{"formula": "clean (110) facet of GaAs", "case": "etch step (*AsH)(*F)GaF2 → the surface without it + GaF3(g) (GaF3 leaving; once the site has reacted with 3 HF), in-plane cell area of 1.35 nm²", "xc": "r2SCAN+rVV10", "remark": "it's only for a move to another site; the saddle may be that of another motion", "change in the slab's outward dipole per simulation cell on going from the unreacted surface to the saddle point [e Å]": -0.08}
{"formula": "NH2/OH/NH-terminated a-Si2N2O (1.7, 3.4 and 3.4 groups/nm², respectively)", "case": "etch step (*N)(*O)2SiF + HCl(g) → (*N)(*O)SiClF + *OH (HCl breaking the Si-O back bond), Si centre, starting bond lengths Si–F 1.59 Å, Si–O 1.62 Å, Si–O 1.62 Å, Si–N 1.70 Å, 1.62 Å bond cleaved, surface area per cell 1.18 nm²", "xc": "r2SCAN+rVV10", "remark": "its edge-sharing tetrahedra may be unusually reactive; one patch of a glass that a learned potential made; one site of one small amorphous model; the surface is metastable, as it has a lower form", "change in surface-normal dipole per cell with products adsorbed vs. the pre-reaction surface (outward positive) [e Å]": 0.07}
{"formula": "β-Si3N4(0001) with 6.0 F and 6.0 NH per nm²", "case": "etch step (*N)2SiF2 + H(g) → (*N)SiF2• + *NH (H• breaking the Si-N back bond, from the N side; once the site has reacted with 1 HF; the site also has a dative bond to *NH2), 1.50 nm² cell", "xc": "r2SCAN+rVV10", "outward surface dipole change per cell from before to after the step, with any gas-phase product removed [e Å]": 1.23}
{"formula": "hydroxylated α-Al2O3(0001) surface with 15.3 nm⁻² of bridging OH", "case": "reaction O-H* + SiH3Cl → O-SiH3* + HCl (first ligand exchange), simulation cell of area 1.37 nm²", "xc": "r2SCAN+rVV10", "outward dipole moment change Δμ per cell after the reaction step, relative to the surface before it, excluding any gas-phase product [e Å]": -0.18}
{"formula": "otherwise H-covered Si(001)-2×1", "case": "reaction Ga(CH3)2* + H* → GaCH3* + CH4(g) (elimination from an adsorbed fragment; the group's CH3 leaves with the other site's H, and its Ga atom bonds to that site) at the two atoms of one dimer (Si-Ga(CH3)2 and Si-H), 2.36 nm² cell", "xc": "r2SCAN+rVV10", "μ_z(TS) − μ_z(initial surface) per cell with z pointing out of the surface [e Å]": 0.22, "Hirshfeld net atomic charge of the reacting silicon in the activated complex [e]": -0.04, "Hirshfeld net atomic charge of the reacting hydrogen in the activated complex [e]": 0.00, "Hirshfeld net atomic charge of the reacting gallium in the activated complex [e]": 0.29, "Hirshfeld net atomic charge of the reacting carbon in the activated complex [e]": -0.17, "outward dipole moment change Δμ per cell after the reaction step, relative to the surface before it, excluding any gas-phase product [e Å]": 0.15}
{"formula": "clean (110) facet of GaP", "case": "etch step *Ga + *PH2 + HF(g) → *Ga-F + PH3(g) (HF turning PH2 into PH3; once the site has reacted with 2 HF), in-plane cell area of 1.25 nm²", "xc": "r2SCAN+rVV10", "outward surface dipole change per cell from before to after the step, with any gas-phase product removed [e Å]": -0.32}
{"formula": "hydrogen-passivated Ge(100)-2×1 surface with one hydrogen atom on each dimer atom", "case": "etch step (*Ge)2(*GeH)Ge• + NF3(g) → (*Ge)2(*GeH)GeF + NF2(g) (the dangling bond taking F from NF3), in-plane cell area of 1.28 nm²", "xc": "r2SCAN+rVV10", "change in the slab's outward dipole per simulation cell on going from the unreacted surface to the saddle point [e Å]": -0.02, "Hirshfeld (stockholder) charge of the reacting germanium atom in the activated complex [e]": 0.05, "Hirshfeld (stockholder) charge of the reacting nitrogen atom in the activated complex [e]": 0.21, "Hirshfeld (stockholder) charge of the reacting fluorine atom in the activated complex [e]": -0.14, "outward surface dipole change per cell from before to after the step, with any gas-phase product removed [e Å]": -0.20}
{"formula": "hydroxylated MgO(111), with 13.1 bridging OH per nm²", "case": "reaction O-H* + Si2Cl6 → O-Si(SiCl3)Cl2* + HCl (first ligand exchange; SiCl3 = trichlorosilyl), simulation cell of area 0.91 nm²", "xc": "r2SCAN+rVV10", "outward dipole moment change Δμ per cell after the reaction step, relative to the surface before it, excluding any gas-phase product [e Å]": -0.80}
{"formula": "a-SiO2 with 2.1 OSiMe3/nm² and 2.1 OH/nm²", "case": "etch step (*O)3Si(OH) + HF(g) + NH3(g) → (*O)3SiF + H2O(g) + NH3(g) (HF replacing OH, with NH3 as the proton's relay), reacting Si initially has O nearest neighbors at 1.60, 1.61, 1.62 and 1.65 Å and loses its bond to the one at 1.62 Å, 1.45 nm² cell", "xc": "r2SCAN+rVV10", "remark": "one patch of a glass that a learned potential made; one site of one small amorphous model", "outward surface dipole change per cell from before to after the step, with any gas-phase product removed [e Å]": 0.15}